First-principles data

F,H-passivated GaN(10-10) (1 F per outermost Ga, 1 H per outermost N), recoil ejection of F from the surface, outermost F atom with 1 F-Ga bond to the surface, recoil along the outward surface normal, 0.99 nm² cell, 0 K; r²SCAN molecular dynamics (remark: not checked against measurements); recoil ejection threshold: 5.93 eV; ratio of the recoil energy threshold to the removal energy with atoms held fixed: 1.04
one Si atom on free-standing graphene with a single C vacancy whose 3 rim atoms are replaced by N, translocation transition state; RPBE-D3(0) on r²SCAN+rVV10 geometries; net spin moment: 0.93 μ_B
CuAu-I ordered InGaAs2 in P-4m2, Hg on Ga's site, In and Ga in alternate (001) planes (the real alloy is mostly random), charge -1, atom: Ga with 4 As at 2.42 to 2.49 Å, 4.2 Å from the defect; r2SCAN meta-GGA; ground-state Bader charge of Ga: 0.68 e; Δq_Bader(Ga) relative to the pristine bulk: 0.00 e
uncovered GaAs (110) crystal face, etch step *GaF + F2(g) → *GaF-F + F (on 1 As), where F is shared with Ga (F2 splitting its F-F bond; once the site has reacted with 1 F2), 1.35 nm² supercell; r²SCAN+rVV10 (remark: the molecule first splits at other atoms; the saddle covers only a later part of the step; charges from the smooth valence density); overall Bader (AIM) charge on the atoms of gas-phase origin at the TS geometry: -1.40 e
V_Ga near the interface of pseudomorphic Al0.5Ga0.5N on GaN(0001), 4.1 Å into Al0.5Ga0.5N off interface 1, where GaN presents its Ga face (0001) to Al0.5Ga0.5N, 4×N coordination; HSE06 hybrid DFT (remark: one site in one model; a broken-symmetry spin state; this method missed its lab check); effective correlation energy U for defect charge q = 0: 0.72 eV
the aqueous cleavage of the Si-H bond of SiH(CH3)2-H (a cluster model of hydrogen-rich SiC or SiCO) by F⁻, 3 further explicit waters, etchant at 1 mol/L, associative path; DLPNO-CCSD(T)/CBS//B3LYP-D4 plus ωB97M-V/SMD solvation (remark: this method missed its lab check); Gibbs free energy barrier at 25 °C (largest rise from the reactants or any preceding minimum): 111.5 kJ/mol; log10(k_Eyring/s⁻¹) per bond at 25 °C with 1 mol/L etchant: -6.7
MoN in Pnma, #62, B at a vacancy trap on the Mo sublattice, B coordinated by 3 N, vacancy formation energy included, referenced to α-rhombohedral B and elemental Mo; RPBE on rescaled r²SCAN geometries (remark: not checked against measurements; the defect's cell may have distorted, which slightly raises its energy); dissolution energy neglecting zero-point vibrations: 1.48 eV
reaction CH4* → CH3* + H* on Si-terminated Mo3Si(110) precovered with 7.4 CH3 per nm², 1.35 nm² surface supercell; r²SCAN+rVV10//rev-vdW-DF2 (remark: the same calculation in rev-vdW-DF2 missed its lab check on clean surfaces' barriers; the layer rearranges into a lower form than its reference; the layer has a lower arrangement that the search missed; the barrier may be too high, as the path starts above the reactants' lowest state; the layer rearranges into a higher form than its reference, and a lower one may exist); transition-state energy relative to the separately adsorbed products: 0.49 eV
gas-phase dissociative electron attachment e⁻ + CoCp(chd) → CoCp⁻ + chd, chd: 1,3-cyclohexadiene; B2GP-PLYP-D3(BJ)//ωB97X-D3(BJ) (remark: not checked against measurements; a structure keeps a stray imaginary mode); 0 K thermochemical limit for the reaction: 2.74 eV
an SnS-type monolayer of SiGeSeTe (Si and Se above, Ge and Te below), in a form with no polar shift, on the polar form's lattice; r2SCAN meta-GGA (remark: not checked against measurements; the gap closes away from the polar form, so it's sensitive to the k-mesh); E_tot w.r.t. the polar form: 950.26 meV per 4-atom cell
amorphous In-Ga oxide (In:Ga = 1:2), O atom (bonded to 1 In and 2 Ga; 2.92 Å from the defect) at an O vacancy holding one H (charge -1; as H on metal; the missing O was bonded to 1 In and 2 Ga; nearest metals Ga at 1.6 Å, In at 1.7 Å, Ga at 2.1 Å, Ga at 3.2 Å and Ga at 3.8 Å); r2SCAN meta-GGA (remark: such values missed their lab check; a learned potential made the glass; metals trap two of the electrons, and in HSE06 such forms are almost never as stable as charge +1); NQCC C_Q for ¹⁷O: -3.60 MHz; quadrupolar asymmetry parameter η_Q: 0.65
bare monoclinic ZrO2(-111), etch step *OH + *OH → *O + H2O(g) (H2O forming from OH and a neighbouring OH; once the site has reacted with 2 HCl), 1.33 nm² cell; ωB97M-V//r²SCAN+rVV10 (remark: not checked against measurements; a better way to the gas may need less); desorption energy of the gaseous reaction product: 2.03 eV
ZrO2:(La,Ta) in the polar Pca2₁ phase, on 6.25% and 6.25% of cation sites respectively, (001)-oriented film at +2% epitaxial strain, biaxial, one Zr28La2Ta2O64 special quasirandom structure, uniform switching through the t-phase; r²SCAN+rVV10 (remark: this method missed its lab check; probably an upper bound; the tetragonal structure is distorted; real films switch at far lower fields); intrinsic switching field from the maximum slope of the energy path, forward: 25.1 MV/cm; E_c (intrinsic, max. path slope, backward): 26.7 MV/cm
AsH3 adsorbed on fluorinated bixbyite In2O3(111), with 3.4 bridging F per nm², coverage 0.56 per nm², intact; RPBE-D3//r²SCAN+rVV10 (remark: not checked against measurements); E_ad (negative values indicate attraction to the surface): -0.56 eV
(0001)-oriented α-Al2O3 with a hydroxylated surface (15.3 bridging OH sites/nm²), band of the bend of OH bonded to two Al (the highest in wavenumber of 4 such; one mode per cell) at the reacting site after the step O-H* + Si(nPr)Cl3 → O-Si(nPr)Cl2* + HCl, 1.4 nm² supercell; DFT (PBEsol) (remark: not checked against measurements; the product may have lower forms; rough, from few k-points); total in-plane IR intensity per cell (both components added): 440 km/mol
amorphous gallium zinc oxide with an atomic Ga:Zn ratio of 1:2, O atom (bonded to 1 Ga and 3 Zn; 3.42 Å from the defect) at interstitial H (charge +1; as a hydroxyl; nearest metals Zn at 2.3 Å, Zn at 2.5 Å, Ga at 2.6 Å, Zn at 2.8 Å and Zn at 2.9 Å); r2SCAN meta-GGA (remark: such values missed their lab check; a learned potential made the glass); NQCC C_Q for ¹⁷O: -2.87 MHz; quadrupolar asymmetry parameter η_Q: 0.74
clean tungsten (110) surface, ordered monolayer of the amine C6H7N (R-NH2 → RNH2*, R = phenyl); optB88-vdW on rev-vdW-DF2 geometries (remark: not checked against measurements; a small difference, which magnifies errors; at one density or more, a ring has leant over, and binds through its carbons); differential reaction energy per molecule from 3.54 to 4.04 molecules/nm² (negative = favorable): -0.2 eV
gaseous GaMe2(CF3), name: dimethyl(trifluoromethyl)gallium; binary-encounter-Bethe (BEB) theory on G0W0 levels//ωB97X-D3(BJ) (remark: this method missed its lab check); maximum total electron-impact ionization cross section: 14.2 Å²
AlN in P63mc, #186, ordered alloy formed by replacing 1 out of every 8 Al atoms with B, wurtzite, charge-neutral Al7BN8 supercell, space group P3m1, uniaxial tension along [0001], other stress components relaxed; r2SCAN meta-GGA (remark: the structure may change to another form before the highest stress); Cauchy stress at 11.6% tensile strain: 23.0 GPa; Cauchy stress at 12.8% tensile strain: 25.1 GPa; Cauchy stress at 13.4% tensile strain: 26.4 GPa; Cauchy stress at 13.8% tensile strain: 27.1 GPa; Cauchy stress at 14.1% tensile strain: 27.9 GPa
Si(111), with one H on each top Si atom, after 7.8 exchanges per nm² of H for F, one impact of a neutral 25 eV Ar atom, incident along the normal, aimed at a point 0.1 Å from the highest Si atom, on a line that passes 0.10 Å from F 1.6 Å above the top and 0.10 Å from Si at the top, slab at 0 K, at the moment of the greatest force on the projectile; r²SCAN molecular dynamics (remark: one trajectory, not a mean); F_net on the projectile: 32.9 eV/Å; separation between the projectile and its nearest F neighbour: 1.52 Å; projectile depth below the topmost host atom (negative if above): -2.78 Å; projectile kinetic energy: 6.63 eV
the aqueous oxidation of the Si-Si bond of Si(SiH3)(OH)2-SiH3 (a cluster model of silicon) by Br2, 3 further explicit waters, etchant at 1 mol/L, one-step oxidation; ωB97M-V/SMD//B3LYP-D4 (remark: this method missed its lab check); electronic part (gas phase) of the Gibbs activation barrier at 25 °C: -5.7 kJ/mol; continuum solvation contribution to ΔG‡ at 25 °C: 10.0 kJ/mol; zero-point component ΔE_ZPE of the Gibbs activation energy at 25 °C: 8.0 kJ/mol; thermal enthalpy contribution to the Gibbs free energy of activation at 25 °C: -1.9 kJ/mol; entropy correction (-TΔS) to the Gibbs activation energy at 25 °C: 60.0 kJ/mol
(Y, Mo) co-doped rutile TiO2 with 2 Y and 1 Mo on Ti sites in 16 formula units, space group P1, lowest-energy configuration sampled, fully relaxed at zero pressure, a ≤ b in the parent rutile frame; DFT-LDA (remark: the same calculation in r2SCAN+rVV10 missed its lab check; the rutile cell is partly reconstructed; the rutile cell can't hold a distortion that may lower it; the cell is polar, so this may be a frozen ferroelectric's response; undoped rutile TiO2 comes out much too soft); soft-mode wavenumber along a: 82 1/cm; wavenumber of the soft transverse optical phonon polarised along b: 82 1/cm; soft TO mode frequency for E ∥ c: 57 1/cm; Δε_soft/ε_ion along a: 0.14; fractional soft-mode contribution to ε_ion along b: 0.10; Δε_soft/ε_ion along c: 0.14
iodine transfer from cyclo[C(CH3)(SiI)CHCHCHCH]* to the Si-terminated ZrSi2(021) surface (axes c < a < b), giving cyclo[C(CH3)(Si)CHCHCHCH]* + I*; RPBE//rev-vdW-DF2 (remark: the top lies below the separated reactants or products); transition-state energy relative to the adsorbed reactant: -0.04 eV
AlCl3* dissociation into AlCl2* and Cl* on Al-terminated Al3Ti(110) with 6.4 preadsorbed I atoms per nm², periodic surface cell of 1.4 square nanometres; r²SCAN+rVV10//rev-vdW-DF2 (remark: the same calculation in rev-vdW-DF2 missed its lab check on clean surfaces' barriers; the layer has a lower arrangement that the search missed; the saddle has no imaginary mode on a rigid slab; getting through the layer probably has a higher barrier; the saddle is mainly another motion than the bond's breaking); TS energy vs. gas-phase reactant: 0.64 eV